Calculated properties

crystal; space group; system; functional; result
pyrite PdN2; -; (001)-oriented surface, thickness t = 4.8 Å; DFT (PBEsol); "mean NN distance 1.497 Å; slab thickness between the outermost nuclei 3.674 Å; shortest nearest-neighbor distance 1.226 Å"
MgSnP; P4/nmm; (100) surface, 17.5 Å film; r2SCAN meta-GGA; "mean NN distance 2.514 Å; slab thickness between the outermost nuclei 15.66 Å; shortest nearest-neighbor distance 2.445 Å"
CoCrS2Br2; P2_1/m; 2D form, 1 layer thick; r²SCAN+rVV10; "mean NN distance 2.338 Å; thickness t measured between outermost atomic centres 5.777 Å; cell length a 3.436 Å; length of lattice vector b 9.159 Å"
Yb2Si2O7; -; slab model of the (110) surface, t ≈ 11 Å, outermost O atoms replaced with Se; DFT (PBEsol); "mean NN distance 1.775 Å; thickness t measured between outermost atomic centres 11.10 Å; distance from a substituted site to the nearest host atom in the film 2.290 Å"
Ir8Pt; I4/mmm; (100) surface, 8.1 Å film; r2SCAN meta-GGA; "mean NN distance 2.603 Å; slab thickness between the outermost nuclei 6.515 Å; shortest nearest-neighbor distance 2.561 Å"
ZrS2I2; C2/m; 2D form, 2 monolayers; HSE06+D3; "mean NN distance 2.509 Å; thickness t measured between outermost atomic centres 11.19 Å; average layer-to-layer distance 7.237 Å"
Mo2Ru5; R-3m; (11-20)-oriented surface, thickness t = 6.7 Å; r2SCAN meta-GGA; "mean NN distance 2.552 Å; slab thickness between the outermost nuclei 5.252 Å; shortest nearest-neighbor distance 2.495 Å"
V5Cr4Zn; P4/mmm; (110) surface, 4.1 Å film; r2SCAN meta-GGA; "mean NN distance 2.294 Å; slab thickness between the outermost nuclei 2.550 Å; shortest nearest-neighbor distance 2.182 Å"